DFT results

formula  symmetry  theory  energy of formation [eV per atom]
TaVB<sub>2</sub>  P-6m2, No. 187  PBE  0.02